## Nb4Sn3 (I4/mmm), neutral Sn vacancy (14-fold site), 35-atom cell, Nb-rich
AM05 results
remark: doubtful: it includes the strain energy of another functional's geometry
formation energy: 2.30 eV